Relaxed structures from a DFT study of S on Zn's site at the perfect screw dislocation in ZnS (F-43m)

They can include metastable forms and reference structures, such as a clean host or a free molecule. Learned potentials proposed many of the starting structures, and made any amorphous part.

The defect in the dipole's cell (S289Zn287), relaxed in r2SCAN:
576
Lattice="20.1315 -18.6379 1.9058 19.5898 18.6379 -1.9058 0 0 15.2456" pbc="T T T"
Zn 13.944 9.668 -0.694
Zn 27.183 9.747 -0.73
Zn 24.978 6.636 -0.637
S 24.979 8.969 -0.587
S 13.927 12.003 -0.649
S 22.781 5.845 -0.534
Zn 18.362 6.571 -0.535
S 18.362 8.904 -0.54
Zn 20.557 9.701 -0.504
S 20.547 12.032 -0.381
Zn 16.133 12.772 -0.434
Zn 22.74 12.831 -0.415
S 22.693 15.161 -0.188
S 16.099 15.088 -0.143
Zn 18.276 15.902 -0.107
S 1.867 -0.391 0.185
Zn 4.048 0.419 0.228
Zn 37.114 0.335 0.3
Zn 11.921 -2.742 0.398
S 34.904 -0.452 0.425
S 8.468 -0.35 0.414
S 4.026 2.744 0.449
Zn 6.217 3.53 0.617
Zn 29.613 -5.96 0.746
Zn 32.724 3.444 0.686
S 6.224 5.859 0.659
S 32.711 5.788 0.809
Zn 30.55 0.316 0.945
S 30.522 2.667 0.882
Zn 8.434 6.604 0.874
Zn 10.641 9.721 0.932
S 31.5 -3.269 0.955
Zn 28.295 6.622 1.043
Zn 9.793 -5.759 1.139
S 10.657 2.68 1.058
S 12.853 5.781 1.106
S 28.289 8.957 1.148
Zn 10.635 0.352 1.156
S 15.057 8.888 1.217
S 7.59 -6.553 1.324
Zn 12.867 3.444 1.256
Zn 26.093 3.533 1.3
S 26.089 5.863 1.252
Zn 15.057 6.556 1.265
Zn 23.867 9.736 1.334
S 9.808 -3.426 1.369
S 17.288 2.68 1.429
S 19.475 5.811 1.377
Zn 21.67 6.608 1.373
S 21.67 8.941 1.394
Zn 17.254 9.674 1.363
S 28.352 -0.415 1.472
S 23.9 2.745 1.456
Zn 19.481 3.479 1.479
S 17.244 12.002 1.469
S 23.859 12.069 1.469
Zn 19.434 12.803 1.538
Zn 5.287 -2.665 1.648
S 15.13 -0.458 1.557
Zn 17.317 0.35 1.64
S 21.751 -0.387 1.719
Zn 23.934 0.42 1.673
Zn 21.58 15.937 1.749
S 19.399 15.13 1.774
S 19.67 -3.512 2.041
Zn 15.258 -2.763 2.064
Zn 21.854 -2.706 2.052
S 5.165 -0.359 2.114
Zn 0.752 0.387 2.113
S 26.343 -3.467 2.15
S 38.289 -0.418 2.153
Zn 19.733 -15.169 2.337
S 17.519 -6.636 2.342
S 24.127 -6.578 2.336
Zn 19.708 -5.838 2.275
S 13.086 -3.554 2.309
Zn 28.546 -2.646 2.265
Zn 7.336 0.448 2.321
S 17.539 -15.967 2.396
S 19.737 -12.834 2.437
Zn 21.931 -12.037 2.442
S 21.936 -9.703 2.419
Zn 17.523 -8.967 2.449
Zn 26.326 -5.801 2.445
Zn 24.132 -8.913 2.48
Zn 33.762 0.337 2.455
S 7.335 2.766 2.533
Zn 15.324 -12.083 2.55
S 15.327 -9.749 2.588
Zn 13.106 -5.869 2.556
S 33.841 2.693 2.565
S 28.566 -9.698 2.66
S 30.78 -6.583 2.694
Zn 31.608 6.593 2.741
S 31.623 -0.387 2.79
Zn 29.419 3.494 2.827
S 9.544 5.815 2.808
Zn 10.903 -8.912 2.879
Zn 9.54 3.48 2.918
S 29.402 5.834 2.918
S 11.746 8.917 2.862
S 10.903 -6.576 2.998
Zn 11.749 6.582 2.983
Zn 13.953 9.672 3.111
Zn 27.184 9.749 3.08
Zn 32.979 -5.744 3.158
S 11.805 -0.519 3.21
S 13.972 2.651 3.193
S 27.216 2.745 3.18
S 16.166 5.779 3.186
Zn 24.98 6.637 3.169
S 24.98 8.97 3.222
S 13.957 11.989 3.152
Zn 6.47 -5.783 3.261
Zn 16.17 3.445 3.313
S 22.782 5.846 3.274
Zn 18.363 6.573 3.275
S 18.364 8.905 3.271
Zn 20.558 9.704 3.307
Zn 8.589 -2.619 3.428
Zn 13.983 0.31 3.413
Zn 27.244 0.419 3.386
S 20.597 2.715 3.396
Zn 22.788 3.515 3.356
S 20.548 12.036 3.431
Zn 16.139 12.773 3.388
Zn 22.741 12.835 3.397
S 33.092 -3.484 3.46
S 6.419 -3.446 3.506
S 18.445 -0.419 3.574
S 25.056 -0.37 3.583
Zn 20.63 0.388 3.6
S 22.698 15.164 3.628
S 16.175 15.087 3.709
Zn 18.328 15.914 3.725
Zn 35.189 -2.751 3.765
Zn 18.554 -2.736 3.923
S 16.374 -3.542 3.988
S 22.994 -3.477 3.976
Zn 25.191 -2.679 4.013
S 1.879 -0.381 3.993
Zn 4.058 0.427 4.037
Zn 37.194 0.374 4.105
S 20.86 -15.922 4.227
S 20.825 -6.601 4.193
Zn 16.41 -5.865 4.243
Zn 23.016 -5.805 4.222
S 29.71 -3.415 4.244
Zn 11.92 -2.741 4.209
S 35.029 -0.432 4.229
S 8.469 -0.347 4.224
Zn 16.442 -15.176 4.328
Zn 23.05 -15.123 4.264
S 23.051 -12.791 4.348
Zn 18.636 -12.058 4.35
Zn 20.831 -8.933 4.317
S 4.033 2.752 4.26
S 16.441 -12.841 4.439
S 18.638 -9.725 4.351
S 25.255 -9.671 4.398
S 14.22 -6.645 4.45
S 27.46 -6.56 4.373
Zn 6.223 3.539 4.427
Zn 25.248 -12.004 4.455
Zn 14.219 -8.972 4.506
Zn 27.46 -8.898 4.536
Zn 29.659 -5.744 4.537
Zn 32.732 3.489 4.494
S 6.229 5.868 4.469
Zn 30.546 0.499 4.637
S 32.72 5.825 4.626
S 30.506 2.806 4.743
Zn 8.438 6.616 4.682
Zn 10.639 9.736 4.728
S 12.011 -9.708 4.754
Zn 9.793 -5.757 4.949
S 10.658 2.682 4.868
S 12.855 5.782 4.915
Zn 28.296 6.624 4.852
Zn 10.636 0.354 4.966
S 15.061 8.882 5.027
S 28.289 8.961 4.958
S 7.589 -6.551 5.135
Zn 12.868 3.445 5.067
Zn 26.098 3.529 5.091
S 26.091 5.861 5.057
Zn 15.059 6.552 5.076
Zn 23.867 9.737 5.143
S 9.807 -3.425 5.181
Zn 31.87 -2.647 5.218
S 17.289 2.679 5.239
S 19.476 5.811 5.187
Zn 21.671 6.609 5.182
S 21.671 8.942 5.205
Zn 17.258 9.667 5.177
S 28.362 -0.312 5.313
S 23.902 2.743 5.26
Zn 19.481 3.479 5.288
S 17.254 11.993 5.289
S 23.858 12.07 5.281
S 15.13 -0.458 5.367
Zn 17.317 0.349 5.449
Zn 19.439 12.799 5.354
Zn 5.291 -2.663 5.461
S 21.749 -0.386 5.524
Zn 23.933 0.417 5.466
S 19.416 15.125 5.611
Zn 21.592 15.937 5.573
S 19.673 -3.508 5.847
Zn 21.859 -2.704 5.848
Zn 15.257 -2.763 5.874
S 5.168 -0.356 5.926
Zn 0.78 0.398 5.929
S 26.312 -3.443 5.974
Zn 28.487 -2.592 5.998
S 38.324 -0.408 5.973
Zn 19.76 -15.146 6.149
S 24.142 -6.566 6.146
Zn 19.711 -5.834 6.085
S 13.085 -3.553 6.119
Zn 7.338 0.451 6.132
S 17.571 -15.936 6.207
S 19.752 -12.815 6.248
S 21.948 -9.691 6.229
S 17.522 -6.63 6.153
Zn 26.343 -5.778 6.244
Zn 33.847 0.327 6.161
Zn 21.946 -12.023 6.252
Zn 17.53 -8.959 6.26
Zn 24.145 -8.9 6.288
S 7.337 2.769 6.344
Zn 15.335 -12.066 6.361
S 15.333 -9.735 6.4
Zn 13.106 -5.868 6.367
S 31.665 -0.485 6.392
S 33.836 2.673 6.361
S 28.568 -9.686 6.469
S 30.773 -6.567 6.49
S 9.544 5.817 6.617
Zn 31.608 6.605 6.558
Zn 10.903 -8.909 6.69
Zn 9.541 3.482 6.729
Zn 29.387 3.545 6.673
S 11.743 8.919 6.665
S 10.903 -6.573 6.809
S 29.394 5.87 6.751
Zn 11.749 6.583 6.79
Zn 32.979 -5.836 6.933
Zn 13.95 9.665 6.911
Zn 27.184 9.75 6.891
S 11.805 -0.519 7.021
S 13.973 2.648 7.003
S 27.192 2.785 7.005
S 16.17 5.772 6.996
Zn 24.981 6.636 6.974
S 24.981 8.969 7.031
S 13.948 11.993 6.954
Zn 6.469 -5.782 7.073
Zn 16.172 3.439 7.124
S 22.783 5.844 7.083
Zn 18.365 6.569 7.088
S 18.367 8.901 7.086
Zn 20.561 9.7 7.121
S 32.962 -3.526 7.193
Zn 8.586 -2.619 7.242
Zn 13.983 0.307 7.224
Zn 27.2 0.462 7.185
S 20.596 2.715 7.206
Zn 22.789 3.513 7.16
S 20.548 12.031 7.25
Zn 16.138 12.77 7.191
Zn 22.74 12.831 7.212
S 6.416 -3.446 7.322
S 18.443 -0.418 7.385
S 25.031 -0.355 7.397
Zn 20.629 0.387 7.406
Zn 35.127 -2.757 7.493
S 16.103 15.091 7.48
S 22.69 15.159 7.457
Zn 18.28 15.902 7.524
Zn 18.552 -2.736 7.729
S 16.373 -3.541 7.798
S 22.97 -3.477 7.786
Zn 25.153 -2.664 7.82
S 1.887 -0.382 7.813
Zn 4.064 0.427 7.853
Zn 37.183 0.356 7.903
S 20.872 -15.913 8.041
S 20.824 -6.602 8.003
Zn 23.015 -5.806 8.026
Zn 11.921 -2.741 8.021
S 35.001 -0.452 8.011
S 8.466 -0.348 8.037
Zn 16.443 -15.182 8.132
Zn 23.06 -15.116 8.077
Zn 20.832 -8.934 8.127
Zn 16.41 -5.863 8.054
S 29.674 -3.416 8.067
S 4.034 2.751 8.074
S 16.44 -12.846 8.25
S 23.056 -12.786 8.161
Zn 18.636 -12.06 8.16
S 18.638 -9.726 8.163
S 25.256 -9.668 8.21
S 27.458 -6.556 8.183
Zn 6.223 3.535 8.24
Zn 25.252 -12.001 8.267
Zn 14.221 -8.968 8.319
Zn 27.461 -8.895 8.345
S 14.22 -6.641 8.262
Zn 29.657 -5.746 8.34
Zn 32.725 3.461 8.292
S 6.227 5.864 8.282
Zn 30.508 0.372 8.387
S 32.712 5.798 8.433
S 30.514 2.702 8.509
Zn 8.435 6.607 8.493
Zn 10.633 9.712 8.537
S 12.011 -9.698 8.569
S 10.656 2.679 8.678
S 12.855 5.775 8.721
Zn 28.286 6.642 8.68
Zn 9.794 -5.757 8.761
Zn 10.634 0.351 8.777
S 15.062 8.872 8.825
S 28.286 8.973 8.778
S 7.591 -6.551 8.945
Zn 12.867 3.439 8.876
Zn 26.075 3.554 8.913
S 26.082 5.88 8.876
Zn 15.06 6.541 8.883
S 9.808 -3.424 8.992
S 19.477 5.807 9
Zn 21.673 6.604 8.994
S 21.673 8.936 9.018
Zn 17.255 9.667 8.986
Zn 23.87 9.731 8.955
Zn 31.782 -2.718 9.061
S 28.326 -0.328 9.098
S 17.289 2.679 9.053
S 23.89 2.751 9.077
Zn 19.484 3.475 9.101
S 17.24 11.999 9.1
S 23.861 12.064 9.093
S 15.131 -0.458 9.18
Zn 19.43 12.797 9.166
Zn 5.284 -2.668 9.28
S 21.737 -0.386 9.338
Zn 17.318 0.349 9.263
Zn 23.914 0.426 9.281
S 19.357 15.122 9.428
Zn 21.548 15.927 9.389
S 19.658 -3.513 9.659
Zn 15.259 -2.763 9.687
Zn 21.838 -2.705 9.657
S 5.162 -0.361 9.744
Zn 0.764 0.387 9.739
S 26.263 -3.454 9.782
Zn 28.418 -2.605 9.778
S 38.302 -0.419 9.781
Zn 19.705 -5.84 9.894
S 13.087 -3.552 9.932
Zn 33.839 0.315 9.95
Zn 7.334 0.443 9.946
S 17.561 -15.951 10.015
Zn 19.752 -15.155 9.958
S 21.942 -9.697 10.04
S 17.517 -6.636 9.964
S 24.129 -6.574 9.956
Zn 26.327 -5.79 10.047
S 19.746 -12.823 10.059
Zn 21.94 -12.03 10.063
Zn 17.524 -8.966 10.07
Zn 24.138 -8.908 10.097
Zn 15.327 -12.079 10.171
S 15.327 -9.746 10.211
Zn 13.107 -5.867 10.18
S 31.659 -0.517 10.159
S 33.828 2.657 10.166
S 7.332 2.761 10.157
S 28.562 -9.694 10.28
S 30.759 -6.587 10.301
Zn 29.4 3.5 10.447
S 9.539 5.804 10.428
Zn 31.606 6.591 10.365
Zn 10.903 -8.905 10.505
Zn 9.537 3.47 10.541
S 29.399 5.834 10.548
S 11.74 8.891 10.47
S 10.903 -6.571 10.622
Zn 11.747 6.558 10.6
Zn 32.957 -5.878 10.742
Zn 13.952 9.617 10.717
Zn 27.182 9.752 10.711
S 13.95 11.945 10.738
S 11.805 -0.519 10.833
S 13.971 2.65 10.816
S 27.191 2.789 10.807
S 16.164 5.778 10.812
Zn 24.976 6.639 10.799
S 24.979 8.971 10.849
Zn 6.471 -5.786 10.885
Zn 16.17 3.443 10.937
S 22.78 5.845 10.901
Zn 18.363 6.567 10.898
S 18.363 8.901 10.894
Zn 20.559 9.697 10.929
S 32.941 -3.557 10.976
Zn 13.983 0.308 11.037
Zn 27.181 0.477 10.976
S 20.595 2.713 11.022
Zn 22.785 3.515 10.982
Zn 16.126 12.758 11.011
Zn 22.741 12.827 11.019
S 6.42 -3.45 11.133
Zn 8.589 -2.621 11.053
S 20.547 12.028 11.054
S 18.443 -0.421 11.2
S 25.021 -0.357 11.205
Zn 20.628 0.385 11.227
Zn 35.106 -2.755 11.289
S 15.999 15.085 11.326
S 22.689 15.155 11.252
Zn 18.212 15.89 11.353
Zn 18.552 -2.738 11.548
S 16.372 -3.544 11.612
S 22.942 -3.486 11.598
Zn 25.11 -2.667 11.623
S 1.862 -0.392 11.629
Zn 37.167 0.349 11.713
Zn 4.044 0.414 11.666
S 20.813 -6.61 11.814
Zn 23.002 -5.815 11.836
S 29.626 -3.438 11.826
Zn 11.922 -2.741 11.833
S 34.979 -0.459 11.811
S 8.467 -0.351 11.849
S 20.861 -15.923 11.852
Zn 16.436 -15.193 11.939
Zn 23.05 -15.126 11.888
Zn 20.824 -8.941 11.938
Zn 16.409 -5.867 11.867
S 4.021 2.739 11.886
S 23.047 -12.795 11.972
Zn 18.629 -12.068 11.971
S 18.631 -9.734 11.974
S 25.246 -9.678 12.022
S 27.442 -6.572 11.99
S 16.433 -12.857 12.06
Zn 25.244 -12.012 12.079
Zn 14.218 -8.975 12.13
S 14.218 -6.648 12.073
Zn 29.637 -5.78 12.149
Zn 6.213 3.521 12.051
Zn 32.732 3.455 12.106
S 6.215 5.849 12.093
Zn 27.451 -8.915 12.157
Zn 30.517 0.392 12.212
S 32.712 5.791 12.243
S 30.517 2.705 12.31
Zn 8.425 6.583 12.305
Zn 10.622 9.65 12.348
S 12.01 -9.712 12.379
S 10.656 2.678 12.492
S 12.852 5.778 12.539
Zn 28.294 6.618 12.484
Zn 9.794 -5.757 12.575
Zn 10.635 0.35 12.591
S 28.289 8.954 12.586
Zn 31.685 -2.613 12.724
Zn 12.866 3.441 12.69
Zn 26.087 3.538 12.737
S 26.086 5.866 12.69
Zn 15.055 6.55 12.702
S 15.05 8.884 12.656
S 7.591 -6.55 12.761
S 9.809 -3.425 12.805
S 19.474 5.809 12.812
Zn 21.669 6.606 12.808
S 21.67 8.939 12.83
Zn 17.252 9.663 12.797
Zn 23.866 9.734 12.77
S 28.316 -0.286 12.887
S 17.287 2.679 12.865
S 23.897 2.746 12.892
Zn 19.481 3.477 12.915
S 17.242 11.994 12.905
S 23.859 12.067 12.904
S 15.13 -0.459 12.992
Zn 19.434 12.794 12.972
Zn 5.284 -2.669 13.084
Zn 17.317 0.349 13.076
Zn 23.925 0.423 13.104
S 21.746 -0.388 13.155
S 19.378 15.12 13.207
Zn 21.564 15.929 13.183
Zn 28.306 -2.542 13.426
S 19.664 -3.514 13.477
Zn 15.258 -2.764 13.499
Zn 21.847 -2.706 13.488
S 26.226 -3.474 13.585
S 5.161 -0.363 13.552
S 38.26 -0.43 13.604
Zn 0.732 0.372 13.556
Zn 19.705 -5.841 13.709
S 13.086 -3.555 13.743
S 17.548 -15.96 13.826
Zn 19.741 -15.164 13.769
S 17.517 -6.639 13.777
S 24.114 -6.585 13.766
Zn 33.817 0.297 13.764
Zn 7.333 0.443 13.757
S 19.737 -12.832 13.871
Zn 21.931 -12.039 13.875
S 21.932 -9.706 13.852
Zn 17.523 -8.969 13.883
Zn 24.127 -8.919 13.909
Zn 26.312 -5.818 13.855
Zn 15.326 -12.083 13.983
S 15.326 -9.751 14.022
Zn 13.106 -5.87 13.991
S 31.648 -0.556 13.954
S 33.819 2.642 13.981
S 7.332 2.761 13.969
S 28.545 -9.721 14.091
S 30.736 -6.652 14.102
S 9.541 5.808 14.242
Zn 31.607 6.585 14.178
Zn 10.902 -8.913 14.315
Zn 29.411 3.481 14.276
S 11.738 8.908 14.297
S 10.903 -6.578 14.433
Zn 9.538 3.473 14.354
S 29.402 5.819 14.358
Zn 11.747 6.572 14.419
Zn 32.952 -6.043 14.541
S 32.821 -3.689 14.624
S 11.805 -0.52 14.645
S 13.971 2.65 14.628
S 27.203 2.76 14.629
S 16.165 5.778 14.623
Zn 6.469 -5.784 14.697
Zn 16.169 3.444 14.748
Zn 13.983 0.309 14.848
Zn 27.214 0.442 14.837
S 20.596 2.714 14.833
Zn 22.787 3.514 14.795
S 6.418 -3.448 14.941
Zn 8.588 -2.62 14.863
S 18.445 -0.42 15.012
S 25.041 -0.365 15.026
Zn 20.631 0.387 15.04
Zn 35.078 -2.717 15.191
S 16.373 -3.544 15.424
S 22.975 -3.482 15.421
Zn 18.552 -2.737 15.361
S 29.516 -3.601 15.517
Zn 25.159 -2.668 15.48
S 20.818 -6.609 15.628
S 20.846 -15.936 15.664
Zn 23.037 -15.138 15.7
Zn 16.408 -5.867 15.679
Zn 23.009 -5.811 15.656
Zn 16.426 -15.201 15.756
S 23.036 -12.807 15.784
Zn 18.625 -12.071 15.784
S 18.63 -9.737 15.786
S 25.228 -9.697 15.834
Zn 20.824 -8.941 15.752
S 27.396 -6.62 15.804
S 16.429 -12.864 15.873
Zn 25.233 -12.028 15.891
Zn 14.217 -8.977 15.942
S 14.218 -6.649 15.885
Zn 27.432 -8.955 15.975
S 12.009 -9.716 16.189
